Computed values

According to r2SCAN meta-GGA, Bi2Mo3O12 (space group P21/c) has an energy gain on self-trapping of an excess electron of 0.57 eV, an energy of the self-trapped electron level below the conduction band edge of 1.51 eV and an electron self-trapping energy at a metal or metalloid site of 0.57 eV.

At the r2SCAN meta-GGA level, Y₂TeO₆ (space group P2₁2₁2₁) shows an energy gain on self-trapping of an excess electron of 0.83 eV, an energy of the self-trapped electron level below the conduction band edge of 2.30 eV and an electron self-trapping energy at a metal or metalloid site of 0.83 eV.

According to r2SCAN meta-GGA, Cu2MgTiO4 (space group Pmn21) (remark: no self-trapped carrier was found) has an energy gain on self-trapping of an excess electron of 0.00 eV.

According to r²SCAN+rVV10, Tc₂CaO₈ (space group P-3m1) has an energy gain on self-trapping of an excess electron of 0.40 eV, an energy of the self-trapped electron level below the conduction band edge of 1.27 eV and an electron self-trapping energy at a metal or metalloid site of 0.40 eV.